DFT results

Within DFT (LDA), Ru3Ir (100) [Imm2] (film 5.4 angstroms in thickness) is found to have a density of states within about 0.2 eV of the Fermi level of 1.475 states/eV per atom. A Si atom occupying a Ga lattice site in GaVO4 [Pnc2] (12.5% Si substitution) was studied in DFT-r2SCAN, where its net spin moment of the cell equals 1 μB and its largest spin moment on one atom equals 0.333 μB. Within DFT-r2SCAN, Cd substituting for B (site 2 of 2) in CaB4O7 [Pmn21] (1 in 16) is found to have a net spin moment of the cell of 1 μB and a largest spin moment on one atom of 0.278 μB. Fe6Ga2Al (100) [C2/m] (film 5.9 angstroms in thickness) was studied in r2SCAN+rVV10, where its calculated band gap equals 0.0 eV. Co3Ga [I4/mmm] was studied in DFT-r2SCAN, where its density of states within about 0.2 eV of the Fermi level equals 0.595 states/eV per atom, its mean Fermi velocity equals 3.943 10⁵ m/s, its spin polarisation near the Fermi level equals -43.68 % and its largest spin moment on one atom equals 1.774 μB. Within DFT-HSE06, a sheet of MnTeMoO6 [P21212] (2 layers) (remark: not the ground state) is found to have an ionization energy of 7.5 eV. TaIrZn2 (110) [F-43m] (film 6.5 angstroms in thickness) was studied in r2SCAN+SOC, where its work function equals 4.6 eV. Bi2O2Se (100) [C2/c] (film 16.5 angstroms in thickness) was studied in HISS+SOC (remark: doubtful: it includes the strain energy of another functional's geometry), where its surface energy equals 0.1 J/m2. AgCu3 [P4/nmm] was studied in DFT-PBEsol, where its formation energy equals 0.0 eV/atom. Sc2NiCu6 (100) [C2/m] (film 10.9 angstroms in thickness) was studied in DFT-r2SCAN, where its mean distance to the nearest neighbour equals 2.483 Å, its distance between the film's outermost nuclei equals 10.41 Å and its shortest distance between two atoms equals 2.383 Å. A Co atom occupying a Ni lattice site (site 1 of 3) in MnFe5Ni6 [P4/mmm] (16.7% Co substitution) was studied in r2SCAN+rVV10, where its density of states within about 0.4 eV of the Fermi level equals 0.670 states/eV per atom, its spin polarisation near the Fermi level equals -58.48 %, its net spin moment of the cell equals 24.18 μB and its largest spin moment on one atom equals 3.721 μB. Within DFT-HSE06, HoH2O2Cl [P2_1/m] is found to have a calculated band gap of 6.0 eV. Within SevenNet-l3i5 (machine-learned potential), a neutral missing Al atom (4-fold site) in SrAl [Cmcm] (32-atom supercell, Al-rich conditions) is found to have a formation energy of 1.1 eV. Within SevenNet-0 (machine-learned potential), SrCaCu2As2 (11-20) [P-3m1] (film 4.2 angstroms in thickness) is found to have a surface energy of 0.8 J/m2. Within DFT-HSE06, a (100) film of TiAu (about 14 Å thick, with Pt for the outermost Au) (remark: doubtful) is found to have a net magnetic moment of 0.6 μB/atom. Within SevenNet-l3i5 (machine-learned potential), Hf3ZrNi2Ge2Si2 [Cm] is found to have a shear modulus (Hill average) of 65.50 GPa, a Young's modulus (Hill average) of 172.7 GPa, a highest zone-centre vibration of the computed cell of 400.1 cm⁻¹, an energy of mixing from Hf2NiGeSi and Zr2NiGeSi in the C2/m structure of 8.198 meV/atom, a Poisson's ratio (Hill average) of 0.319 and a longitudinal speed of sound in a polycrystal of 5.044 km/s.